First-principles data

Q: What does WC give for a two-dimensional structure of Br1 Cd1 Cl3 Mn1 (remark: doubtful)?
A: The hole effective mass m_h* harmonically averaged over directions is 1.393 m₀.

Task: estimate the PBEsol result for monoclinic Al3 N5 Sc1 Y1 (space group Cm).
Answer: hole effective mass m_h* harmonically averaged over directions 0.577 m₀

Task: estimate the r2SCAN+D3(BJ) result for rhombohedral ordered InTe0.5Se0.5 (space group R3m).
Answer: hole effective mass m_h* harmonically averaged over directions 0.193 m₀

Q: What does PBE+D3(BJ) give for a sheet of In2SeS (space group P-3m1) (3 layers)?
A: The hole effective mass m_h* harmonically averaged over directions is 2.091 m₀.

Q: What does revPBE give for rhombohedral Al3 As3 Ga1 Sb1 (space group R3m)?
A: The hole effective mass m_h* harmonically averaged over directions is 0.146 m₀ and the Al3GaSb4–Al3GaAs4 mixing energy (P-43m endmembers as reference) is 25.59 meV/atom.

Task: estimate the LDA result for monoclinic B1 Na3 S2 Se1 (space group C2/c) (remark: doubtful).
Answer: hole effective mass m_h* harmonically averaged over directions 1.493 m₀

Q: What does PBEsol give for monoclinic Cd1 Mg1 O3 Zn1 (space group Cm) (remark: doubtful)?
A: The hole effective mass m_h* harmonically averaged over directions is 0.562 m₀.

Task: estimate the r2SCAN+D4 result for cubic In4 Mg1 O8 Zn1 (space group F-43m) (remark: doubtful).
Answer: hole effective mass m_h* harmonically averaged over directions 1.649 m₀